Relaxed structures from a DFT study of these cases:
- an O vacancy with added 2 H near the interface of orthorhombic Hf0.5Zr0.5O2(100) on amorphous SiO2
- an O vacancy near the interface of orthorhombic Hf0.5Zr0.5O2(100) on amorphous SiO2

They can include metastable forms and reference structures, such as a clean host or a free molecule. Learned potentials proposed many of the starting structures, and made any amorphous part.

A periodic cell (H2Hf25O173Si37Zr25, charge +1, net moment 1 μB), relaxed in r2SCAN:
262
Lattice="11.3069 0 0 0.0483 11.343 0 0 0 25.8547" pbc="T T T"
O 2.876 6.063 0.019
O 9.713 8.015 0.02
O 6.746 1.116 0.147
O 11.24 10.267 0.107
O 0.411 6.847 0.215
O 4.991 7.697 0.218
O 7.303 8.886 0.243
O 9.329 1.921 0.289
O 4.876 4.151 0.367
O 2.507 10.988 0.408
Zr 2.428 1.892 0.942
Zr 9.133 4.175 0.934
Hf 1.134 5.058 0.941
Hf 3.607 9.343 1.043
Zr 4.626 5.883 1.234
Zr 11.306 8.585 1.241
Hf 5.915 2.82 1.337
Zr 6.84 10.738 1.257
Hf 10.47 0.626 1.446
Hf 8.222 7.423 1.382
O 8.8 10.778 1.744
O 4.254 1.642 1.774
O 10.939 3.767 1.826
O 6.586 6.212 1.826
O 1.907 8.497 1.841
O 2.024 3.425 2.445
O 7.68 3.361 2.412
O 5.311 10.126 2.378
O 0.936 1.116 2.477
O 3.117 5.613 2.545
O 8.889 5.643 2.574
O 4.183 7.929 2.648
O 9.873 7.962 2.572
O 6.488 1.06 2.723
O 11.029 10.26 2.719
O 0.662 6.253 2.883
O 5.262 4.09 2.974
O 7.469 8.708 2.958
O 9.791 1.67 3.102
O 3.016 10.76 3.073
Zr 4.601 0.556 3.619
Zr 0.254 2.884 3.608
Zr 7.046 5.155 3.629
Zr 2.427 7.382 3.597
Zr 9.254 9.73 3.73
Hf 7.946 1.853 4.001
Hf 3.411 4.121 3.973
Hf 10.286 6.347 4.016
Hf 5.648 8.631 3.955
Hf 1.256 10.921 3.997
O 3.484 2.033 4.455
O 10.338 4.286 4.512
O 5.815 6.57 4.456
O 1.242 8.825 4.492
O 8.079 11.142 4.514
O 7.29 3.59 5.038
O 5.061 10.373 5.03
O 0.498 1.323 5.067
O 2.749 5.849 5.061
O 9.567 8.129 5.07
O 1.669 3.599 5.226
O 8.459 5.867 5.219
O 6.159 1.332 5.297
O 3.937 8.119 5.267
O 10.716 10.414 5.296
O 4.672 4.293 5.688
O 0.177 6.559 5.713
O 6.963 8.846 5.674
O 9.161 2.04 5.759
O 2.455 11.12 5.751
Zr 2.3 1.846 6.285
Zr 9.108 4.113 6.288
Zr 4.563 6.371 6.262
Zr 0.07 8.672 6.285
Zr 6.848 10.93 6.28
Hf 10.372 0.663 6.627
Hf 5.848 2.91 6.623
Hf 1.345 5.171 6.641
Hf 8.117 7.466 6.593
Hf 3.636 9.707 6.621
O 6.419 6.269 7.102
O 1.922 8.561 7.123
O 8.69 10.852 7.147
O 4.118 1.781 7.178
O 10.941 3.997 7.179
O 0.839 1.179 7.688
O 7.617 3.46 7.692
O 3.122 5.7 7.654
O 9.886 7.999 7.662
O 5.394 10.252 7.658
O 6.488 1.196 7.912
O 1.979 3.441 7.941
O 8.781 5.721 7.857
O 4.264 8.018 7.902
O 11.049 10.27 7.882
O 0.734 6.312 8.349
O 9.771 1.772 8.427
O 5.238 3.999 8.39
O 7.506 8.566 8.351
O 3.03 10.825 8.407
Zr 4.72 0.635 8.945
Zr 6.924 5.258 8.889
Zr 2.482 7.474 8.876
Zr 9.208 9.791 8.916
Zr 0.192 2.896 8.971
Hf 10.195 6.498 9.187
Hf 1.193 10.935 9.235
Hf 7.911 1.908 9.272
Hf 3.437 4.04 9.315
Hf 5.702 8.726 9.303
O 5.663 6.637 9.695
O 1.204 8.834 9.675
O 8.057 11.221 9.792
O 10.398 4.439 9.863
O 3.521 1.968 9.953
O 2.723 5.835 10.21
O 0.539 1.307 10.324
O 7.274 3.703 10.348
O 9.61 8.213 10.294
O 5.153 10.471 10.28
O 8.418 6.005 10.415
O 10.659 10.494 10.455
O 6.167 1.468 10.585
O 1.686 3.538 10.636
O 3.862 8.237 10.647
O 4.691 4.342 11.034
O 0.048 6.663 11.032
O 7.029 8.906 10.998
O 9.102 2.18 11.06
O 2.193 10.824 11.169
Zr 8.985 4.255 11.437
Zr 4.449 6.415 11.449
Zr 0.172 8.787 11.452
Hf 1.139 5.181 11.648
Zr 6.829 10.94 11.624
Zr 2.318 1.536 11.693
Hf 10.214 0.654 11.825
Hf 8.27 7.564 11.89
Hf 5.838 2.947 11.975
O 6.418 6.401 12.14
O 10.836 3.877 12.33
Hf 3.391 9.563 12.393
O 8.609 11.095 12.438
O 1.769 8.386 12.502
O 2.826 5.742 12.735
O 8.787 5.725 13.02
O 9.993 8.246 12.988
O 3.453 0.369 13.093
O 6.045 1.179 13.098
O 4.056 2.905 13.122
O 5.399 10.164 13.122
O 11.095 10.484 13.102
O 7.328 3.753 13.171
O 4.586 7.585 13.272
O 1.574 2.765 13.51
Si 6.116 7.176 13.593
O 7.347 8.182 13.64
O 10.45 1.866 13.658
Si 4.923 0.238 13.826
Si 0.028 3.393 13.813
O 0.751 5.18 13.818
Si 10.346 9.418 14.044
Si 7.75 5.054 14.11
Si 3.003 3.052 14.325
Si 2.235 5.7 14.257
O 3.029 9.54 14.45
H 10.105 1.526 14.497
O 6.438 5.912 14.604
O 2.994 4.51 15.029
O 0.351 9.003 15.099
H 10.916 3.577 15.18
O 2.24 7.01 15.153
Si 2.085 8.593 15.25
O 9.219 9.685 15.175
O 4.954 0.433 15.454
O 2.963 1.988 15.519
O 8.614 4.809 15.465
O 9.318 7.26 16.221
Si 4.254 1.581 16.39
O 0.719 11.296 16.433
O 5.19 2.923 16.459
Si 9.351 5.684 16.628
Si 9.047 8.826 16.567
Si 0.464 9.721 16.696
O 9.834 1.338 16.753
O 10.823 5.032 16.885
O 1.885 8.971 16.855
O 0.722 2.673 17.232
Si 0.073 1.185 17.299
O 7.618 2.79 17.261
O 7.656 9.108 17.353
O 10.382 9.341 17.423
Si 6.169 3.381 17.666
O 3.798 1.241 17.916
Si 8.87 2.026 17.89
Si 11.177 3.871 17.981
O 6.218 4.972 17.97
O 8.706 5.551 18.087
O 9.853 3.122 18.585
O 0.144 0.711 18.826
O 8.372 0.833 18.834
Si 6.943 8.845 18.835
Si 7.338 5.715 18.909
O 5.666 2.658 19.017
O 7.152 7.285 19.111
O 0.689 4.495 19.191
O 5.357 9.051 19.181
Si 4.337 1.806 19.369
O 1.315 7.041 19.568
O 0.9 9.678 19.614
O 7.689 9.839 19.852
Si 0.178 11.049 20.081
Si 8.486 11.207 20.125
O 4.795 0.546 20.234
O 3.327 2.678 20.308
O 7.461 5.019 20.348
Si 1.188 5.574 20.264
Si 1.521 8.411 20.416
O 9.973 10.751 20.496
O 3.094 8.718 20.575
Si 4.697 8.8 20.672
O 2.637 5.141 20.8
O 5.07 4.381 21.157
O 0.874 0.422 21.284
O 7.852 0.715 21.333
O 5.296 7.455 21.342
Si 3.546 3.943 21.354
O 0.202 5.699 21.544
Si 6.584 4.585 21.639
Si 4.694 0.16 21.809
O 0.718 8.23 21.826
O 5.092 9.936 21.765
O 7.202 3.196 22.16
O 3.228 0.425 22.354
Si 7.205 1.621 22.47
Si 1.672 0.651 22.645
O 5.708 1.055 22.694
Si 0.381 6.86 22.682
O 6.555 5.728 22.79
O 3.3 3.721 22.948
Si 5.555 7.008 22.884
O 1.374 2.138 23.201
O 1.659 6.581 23.608
O 4.169 6.702 23.632
O 10.385 6.843 23.633
O 6.275 8.193 23.748
O 1.267 10.897 23.747
O 8.127 1.444 23.788
Si 2.503 2.906 24.118
Si 2.869 7.065 24.571
O 3.337 1.812 24.95
O 2.775 8.582 25.116
Si 10.216 6.497 25.231
Si 5.933 8.707 25.228
Si 7.955 1.949 25.289
Si 1.176 11.103 25.326
O 1.869 3.644 25.473
O 10.71 4.863 25.511
O 7.458 3.453 25.627
O 5.264 10.142 25.589
O 0.607 1.237 25.803
O 8.655 5.943 25.786

A periodic cell (H2Hf25O173Si37Zr25), relaxed in r2SCAN:
262
Lattice="11.3069 0 0 0.0483 11.343 0 0 0 25.8547" pbc="T T T"
O 11.174 10.268 0.029
O 6.733 1.058 0.118
O 2.864 5.995 0.142
O 9.309 1.865 0.249
O 4.928 7.655 0.223
O 7.258 8.842 0.241
O 0.341 6.773 0.279
O 4.896 4.127 0.358
O 2.441 10.912 0.364
Zr 9.104 4.109 0.921
Hf 1.087 4.971 0.934
Zr 2.413 1.841 0.952
Hf 3.548 9.288 1.038
Zr 11.285 8.594 1.169
Hf 5.915 2.777 1.316
Zr 4.638 5.831 1.281
Zr 6.827 10.698 1.257
Hf 10.459 0.612 1.427
Hf 8.227 7.397 1.376
O 8.791 10.745 1.725
O 4.252 1.611 1.757
O 10.907 3.686 1.809
O 6.589 6.209 1.829
O 1.852 8.448 1.858
O 0.928 1.101 2.45
O 7.676 3.33 2.392
O 2.019 3.422 2.426
O 5.308 10.098 2.384
O 9.899 7.937 2.536
O 3.19 5.6 2.642
O 8.887 5.618 2.568
O 6.482 1.034 2.717
O 4.148 7.936 2.655
O 11.033 10.241 2.677
O 0.686 6.143 2.911
O 7.477 8.686 2.946
O 5.277 4.056 2.961
O 3.003 10.749 3.019
O 9.776 1.633 3.089
Zr 4.591 0.53 3.604
Zr 0.253 2.872 3.609
Zr 7.05 5.139 3.631
Zr 2.411 7.347 3.612
Zr 9.257 9.715 3.709
Hf 7.941 1.832 4
Hf 3.427 4.103 4.007
Hf 10.297 6.321 4.003
Hf 5.644 8.614 3.95
Hf 1.251 10.903 3.974
O 3.491 2.015 4.437
O 5.82 6.556 4.445
O 10.325 4.264 4.495
O 1.242 8.819 4.488
O 8.084 11.124 4.506
O 0.499 1.307 5.018
O 7.29 3.58 5.034
O 9.567 8.118 5.044
O 5.061 10.366 5.017
O 2.748 5.84 5.103
O 1.673 3.586 5.224
O 8.463 5.858 5.217
O 6.174 1.325 5.317
O 3.944 8.112 5.267
O 10.71 10.408 5.269
O 9.161 2.045 5.739
O 4.687 4.287 5.694
O 0.182 6.556 5.702
O 6.96 8.842 5.662
O 2.473 11.117 5.71
Zr 2.301 1.836 6.28
Zr 9.101 4.112 6.287
Zr 4.569 6.376 6.28
Zr 0.068 8.667 6.271
Zr 6.845 10.925 6.288
Hf 10.363 0.664 6.602
Hf 5.862 2.908 6.648
Hf 8.118 7.468 6.588
Hf 3.655 9.721 6.61
Hf 1.366 5.175 6.652
O 10.939 4.021 7.149
O 6.426 6.278 7.105
O 1.925 8.598 7.12
O 4.121 1.803 7.179
O 8.679 10.872 7.153
O 0.818 1.181 7.59
O 9.885 8.005 7.642
O 5.398 10.279 7.647
O 7.622 3.48 7.707
O 3.136 5.719 7.666
O 11.04 10.272 7.847
O 1.976 3.452 7.944
O 8.777 5.737 7.855
O 4.278 8.035 7.885
O 6.5 1.222 7.969
O 0.746 6.324 8.338
O 7.511 8.611 8.331
O 9.752 1.797 8.405
O 5.248 4.009 8.408
O 3.051 10.86 8.383
Zr 0.157 2.929 8.938
Zr 6.948 5.27 8.913
Zr 2.495 7.505 8.864
Zr 9.205 9.819 8.906
Zr 4.709 0.71 8.994
Hf 10.201 6.502 9.178
Hf 1.215 10.906 9.176
Hf 7.915 1.962 9.342
Hf 3.456 4.011 9.348
Hf 5.707 8.778 9.296
O 5.714 6.675 9.701
O 1.208 8.841 9.666
O 10.343 4.433 9.832
O 8.174 11.3 9.904
O 3.515 2.027 9.992
O 0.625 1.301 10.102
O 2.758 5.872 10.219
O 5.162 10.523 10.247
O 9.602 8.232 10.258
O 7.3 3.764 10.405
O 8.43 6.033 10.432
O 10.687 10.492 10.397
O 6.185 1.525 10.642
O 3.88 8.264 10.589
O 1.62 3.62 10.658
O 0.04 6.649 10.99
O 7.01 8.984 10.98
O 9.171 2.272 11.113
O 4.67 4.373 11.054
O 2.185 10.867 11.205
Zr 4.5 6.472 11.441
Zr 9.058 4.322 11.499
Zr 0.12 8.78 11.462
Zr 1.969 1.635 11.729
Hf 1.313 5.349 11.651
Zr 6.75 11.019 11.696
Hf 10.084 0.547 11.761
Hf 8.24 7.611 11.867
Hf 5.903 3.084 12.095
O 6.41 6.421 12.184
O 1.782 8.25 12.359
Hf 3.282 9.563 12.357
O 10.929 4.216 12.492
O 0.274 1.498 12.627
O 8.465 11.221 12.587
O 2.937 5.903 12.814
O 9.911 8.187 12.92
O 10.962 10.34 13.014
O 3.395 1.066 13.077
O 6.036 1.311 13.142
O 8.788 5.83 13.057
O 5.108 10.432 13.084
O 7.446 3.829 13.239
O 4.612 7.736 13.247
O 1.803 3.471 13.531
O 4.522 3.48 13.551
Si 6.118 7.269 13.612
O 7.295 8.326 13.575
Si 4.75 0.542 13.799
Si 0.328 4.183 13.941
O 0.837 5.767 14.017
Si 10.343 9.276 14.075
Si 7.798 5.157 14.179
O 2.666 9.907 14.257
Si 2.42 6.185 14.363
Si 3.22 3.563 14.452
H 0.085 1.931 14.62
O 6.488 6.042 14.65
O 0.299 8.685 14.886
H 10.801 3.881 15.062
O 3.086 4.992 15.217
O 2.554 7.493 15.236
O 9.208 9.578 15.191
Si 1.854 8.966 15.267
O 4.774 0.663 15.435
O 8.648 4.926 15.545
O 2.948 2.431 15.567
O 0.293 0.055 16.048
Si 11.16 1.598 16
O 9.57 1.683 16.36
Si 4.17 1.822 16.419
O 9.444 7.282 16.458
O 5.178 3.097 16.612
Si 9.172 8.875 16.664
Si 9.389 5.707 16.78
O 1.757 9.452 16.837
O 0.618 2.627 17.027
O 10.829 4.993 17.031
Si 0.482 10.36 17.279
O 7.593 2.966 17.439
O 7.738 9.09 17.431
O 10.401 9.526 17.515
Si 8.863 2.06 17.766
O 3.708 1.374 17.914
Si 6.139 3.483 17.853
Si 11.206 3.72 17.993
O 8.705 5.478 18.21
O 6.178 5.059 18.253
O 8.428 0.724 18.55
O 9.921 2.946 18.625
O 0.689 11.34 18.559
Si 7.076 8.855 18.916
O 5.643 2.623 19.129
Si 7.404 5.749 19.1
O 0.802 4.226 19.218
O 5.464 8.96 19.194
O 7.377 7.332 19.33
Si 4.29 1.774 19.392
O 1.269 6.81 19.634
O 7.758 9.933 19.911
O 0.66 9.321 20.009
Si 8.56 11.33 19.985
Si 0.311 10.88 20.064
O 4.684 0.426 20.16
Si 1.193 5.336 20.308
O 3.349 2.608 20.431
O 3.117 8.567 20.424
O 10.071 11.044 20.402
O 7.542 5.039 20.537
Si 1.568 8.127 20.536
Si 4.712 8.684 20.624
O 2.661 5.052 20.893
O 1.071 0.393 21.143
O 7.932 0.976 21.105
O 5.114 4.359 21.201
Si 3.609 3.883 21.436
O 5.265 7.349 21.36
O 0.206 5.408 21.604
Si 4.703 0.062 21.743
O 5.055 9.831 21.719
Si 6.598 4.581 21.765
O 1.03 7.85 22.04
O 7.182 3.205 22.339
O 3.303 0.354 22.436
Si 7.252 1.605 22.402
Si 1.733 0.622 22.583
O 5.795 0.932 22.551
Si 0.445 6.521 22.78
O 6.499 5.706 22.926
Si 5.482 6.97 22.924
O 3.41 3.668 23.035
O 1.44 2.115 23.138
O 4.078 6.666 23.644
O 10.393 6.692 23.634
O 8.131 1.323 23.743
O 1.218 10.903 23.677
O 1.613 6.157 23.824
O 6.185 8.184 23.755
Si 2.535 2.844 24.132
Si 2.803 6.923 24.643
O 3.33 1.73 24.971
O 2.637 8.455 25.135
Si 7.941 1.876 25.235
Si 10.188 6.425 25.24
Si 5.875 8.672 25.246
Si 1.129 11.093 25.262
O 1.875 3.577 25.476
O 10.685 4.781 25.505
O 7.452 3.384 25.582
O 5.199 10.099 25.607
O 0.591 1.223 25.773
O 8.638 5.888 25.798
O 9.683 7.975 25.818

A periodic cell (H2Hf25O173Si37Zr25, charge +2), relaxed in r2SCAN:
262
Lattice="11.3069 0 0 0.0483 11.343 0 0 0 25.8547" pbc="T T T"
O 2.853 6.055 0.041
O 9.689 8.005 0.012
O 11.205 10.277 0.099
O 6.717 1.108 0.177
O 0.379 6.827 0.232
O 4.969 7.692 0.224
O 9.299 1.911 0.304
O 7.281 8.876 0.259
O 4.844 4.13 0.401
O 2.473 10.973 0.402
Zr 2.419 1.88 0.937
Zr 9.115 4.157 0.936
Hf 1.105 5.033 0.926
Hf 3.578 9.328 1.03
Zr 4.609 5.878 1.233
Zr 11.285 8.589 1.219
Zr 6.82 10.724 1.266
Hf 10.454 0.621 1.449
Hf 5.897 2.805 1.359
Hf 8.21 7.409 1.382
O 4.236 1.622 1.796
O 10.921 3.744 1.832
O 6.569 6.196 1.838
O 8.783 10.766 1.761
O 1.881 8.481 1.851
O 7.672 3.345 2.432
O 5.298 10.116 2.395
O 0.921 1.107 2.488
O 2.018 3.417 2.456
O 3.138 5.604 2.579
O 8.878 5.629 2.58
O 4.165 7.924 2.65
O 9.87 7.948 2.566
O 11.02 10.248 2.718
O 6.475 1.045 2.75
O 0.664 6.215 2.903
O 5.261 4.052 3.013
O 7.46 8.688 2.973
O 9.778 1.651 3.122
O 2.998 10.75 3.086
Zr 4.584 0.538 3.624
Zr 0.247 2.872 3.607
Zr 7.034 5.136 3.629
Zr 2.412 7.365 3.591
Zr 9.241 9.718 3.72
Hf 7.936 1.837 4.011
Hf 3.404 4.105 3.983
Hf 10.279 6.329 4.007
Hf 5.631 8.616 3.953
Hf 1.238 10.911 3.997
O 3.478 2.014 4.49
O 10.32 4.268 4.522
O 5.799 6.553 4.47
O 1.228 8.811 4.503
O 8.072 11.125 4.539
O 5.05 10.357 5.045
O 0.49 1.31 5.083
O 7.283 3.575 5.06
O 2.742 5.835 5.085
O 9.559 8.111 5.068
O 1.658 3.584 5.234
O 8.443 5.854 5.221
O 6.147 1.316 5.33
O 3.924 8.107 5.272
O 10.694 10.403 5.298
O 4.663 4.272 5.717
O 0.163 6.537 5.724
O 6.948 8.831 5.688
O 9.149 2.027 5.781
O 2.441 11.102 5.768
Zr 2.292 1.83 6.287
Zr 9.097 4.102 6.28
Zr 4.561 6.359 6.257
Zr 0.062 8.65 6.267
Zr 6.837 10.91 6.281
Hf 10.359 0.647 6.625
Hf 5.844 2.897 6.636
Hf 1.346 5.154 6.636
Hf 8.108 7.447 6.581
Hf 3.629 9.692 6.618
O 6.411 6.259 7.119
O 1.912 8.547 7.134
O 4.113 1.766 7.234
O 10.941 3.978 7.181
O 8.67 10.848 7.19
O 0.817 1.155 7.697
O 7.61 3.449 7.712
O 3.128 5.667 7.68
O 9.872 7.982 7.662
O 5.381 10.245 7.68
O 8.777 5.707 7.85
O 1.987 3.405 7.938
O 4.254 7.999 7.902
O 11.036 10.236 7.865
O 6.51 1.16 7.953
O 5.243 3.973 8.42
O 0.734 6.286 8.361
O 7.494 8.568 8.359
O 3.027 10.815 8.425
O 9.762 1.763 8.462
Zr 4.73 0.622 8.95
Zr 0.166 2.902 8.944
Zr 6.931 5.251 8.895
Zr 2.475 7.455 8.869
Zr 9.203 9.758 8.895
Hf 10.183 6.474 9.178
Hf 1.179 10.895 9.196
Hf 7.898 1.935 9.301
Hf 3.438 4.061 9.298
Hf 5.687 8.695 9.304
O 5.648 6.611 9.712
O 1.21 8.813 9.682
O 10.359 4.415 9.842
O 8.231 11.275 9.963
O 3.516 1.932 10.07
O 2.725 5.821 10.226
O 0.546 1.274 10.327
O 9.598 8.19 10.289
O 5.122 10.447 10.292
O 7.282 3.716 10.372
O 8.406 6.004 10.412
O 10.675 10.434 10.409
O 6.166 1.45 10.581
O 1.643 3.536 10.575
O 3.857 8.211 10.656
O 0.034 6.627 11.04
O 6.999 8.909 10.988
O 9.069 2.204 11.147
O 4.644 4.291 11.062
O 2.177 10.852 11.166
Zr 9.011 4.284 11.473
Zr 4.454 6.383 11.482
Zr 0.15 8.741 11.454
Zr 2.212 1.576 11.563
Hf 1.179 5.191 11.645
Zr 6.756 10.935 11.644
Hf 9.961 0.493 11.699
Hf 8.245 7.563 11.884
Hf 5.926 2.987 12.026
O 6.412 6.359 12.159
O 10.88 3.899 12.331
Hf 3.374 9.567 12.294
O 1.77 8.371 12.456
O 8.507 10.987 12.581
O 2.796 5.804 12.76
O 3.462 0.71 12.99
O 8.815 5.772 13.019
O 9.96 8.228 12.975
O 11.019 10.461 13.035
O 6.089 1.178 13.08
O 11.303 1.628 13.11
O 5.255 10.252 13.097
O 7.467 3.757 13.17
O 1.943 3.078 13.305
O 4.592 7.571 13.296
O 4.548 3.229 13.493
Si 6.119 7.152 13.615
O 7.311 8.203 13.611
Si 0.301 3.391 13.698
Si 4.856 0.363 13.792
H 0.203 0.967 13.792
O 0.749 5.171 13.893
Si 10.26 9.424 14.019
Si 7.818 5.067 14.13
Si 2.213 5.801 14.295
O 2.926 9.697 14.318
Si 3.242 3.288 14.379
O 6.498 5.908 14.625
H 11.046 3.168 15.014
O 3.044 4.713 15.123
O 2.18 7.158 15.102
O 0.294 9.072 15.052
Si 2.035 8.739 15.178
O 9.151 9.674 15.16
O 4.854 0.516 15.417
O 2.942 2.163 15.488
O 8.691 4.812 15.463
O 9.337 7.276 16.237
O 0.566 0.049 16.288
Si 4.193 1.666 16.389
O 5.166 2.976 16.492
Si 9.377 5.699 16.648
Si 9.026 8.837 16.573
Si 0.41 9.822 16.633
O 9.762 1.379 16.804
O 1.869 9.142 16.775
O 10.844 5.045 16.899
O 0.694 2.689 17.227
Si 0.01 1.222 17.27
O 7.595 2.872 17.316
O 7.635 9.098 17.357
O 10.363 9.406 17.394
Si 6.134 3.428 17.711
O 3.726 1.297 17.9
Si 8.836 2.087 17.943
Si 11.182 3.886 18.003
O 6.183 5.017 18.026
O 8.691 5.558 18.083
O 9.857 3.157 18.631
O 0.183 0.648 18.754
Si 6.937 8.849 18.85
O 8.316 0.911 18.893
Si 7.342 5.734 18.939
O 5.618 2.668 19.036
O 0.729 4.488 19.199
O 7.196 7.304 19.166
O 5.346 9.025 19.184
Si 4.282 1.82 19.367
O 1.314 7.037 19.584
O 0.888 9.661 19.643
O 7.667 9.874 19.841
Si 0.175 11.048 20.056
Si 8.467 11.233 20.136
O 4.722 0.533 20.204
O 3.295 2.689 20.332
Si 1.198 5.571 20.278
O 7.472 5.019 20.369
Si 1.516 8.402 20.44
O 9.965 10.776 20.458
O 3.087 8.717 20.599
Si 4.69 8.794 20.679
O 2.647 5.162 20.836
O 5.074 4.369 21.173
O 0.855 0.453 21.255
O 7.849 0.683 21.386
Si 3.546 3.95 21.373
O 5.281 7.448 21.357
O 0.195 5.68 21.549
Si 6.588 4.58 21.654
Si 4.664 0.159 21.785
O 5.101 9.943 21.753
O 0.719 8.21 21.855
O 7.213 3.195 22.177
O 3.201 0.392 22.359
Si 7.178 1.62 22.479
Si 1.647 0.651 22.625
O 5.663 1.086 22.658
Si 0.368 6.835 22.689
O 6.545 5.722 22.808
Si 5.541 6.997 22.893
O 3.306 3.721 22.969
O 1.37 2.136 23.199
O 1.635 6.544 23.633
O 10.367 6.82 23.637
O 4.155 6.69 23.65
O 1.221 10.908 23.734
O 8.076 1.426 23.813
O 6.257 8.186 23.758
Si 2.499 2.896 24.116
Si 2.848 7.044 24.577
O 3.325 1.8 24.96
O 2.742 8.563 25.125
Si 10.193 6.481 25.23
Si 5.915 8.7 25.233
Si 7.921 1.939 25.306
Si 1.145 11.11 25.312
O 1.858 3.632 25.476
O 10.689 4.842 25.514
O 5.243 10.133 25.602
O 7.428 3.443 25.653
O 0.587 1.241 25.813
O 8.637 5.928 25.796
